Calculations on a Ga atom (bonded to 4 O; 3.88 Å from the defect) at an O vacancy holding one H (charge +1; as H on metal; the missing O was bonded to 1 Ga and 3 Zn; nearest metals Ga at 1.8 Å, Zn at 2.1 Å, Zn at 2.3 Å, Zn at 2.8 Å and Zn at 2.9 Å) in InGaZnO₄ (amorphous, quench rate = 270 K/ps) with DFT-r2SCAN (remark: such values missed their lab check; a learned potential made the glass; the sign means little, as η is near 1) yield a ⁷¹Ga quadrupolar coupling constant C_Q of 10.3 MHz and an asymmetry η_Q of the quadrupole coupling tensor of 0.96. With LAK on r2SCAN geometries, we obtain for a Ga atom (with a share of the trapped electrons; neighbours O at 1.87, 1.87 and 1.97 Å; nearest metal Ga at 2.45 Å; 1.27 Å from the defect) at an O vacancy (charge 0; the missing O was bonded to 3 Ga; nearest metals Ga at 1.3 Å, Ga at 1.7 Å, Ga at 3.0 Å, Ga at 3.2 Å and Ga at 3.3 Å) in a-Ga₂O₃ (remark: such values missed their lab check; a learned potential made the glass; includes a lasting rearrangement of the glass) a ⁷¹Ga quadrupolar coupling constant C_Q of 21.8 MHz and an asymmetry η_Q of the quadrupole coupling tensor of 0.61.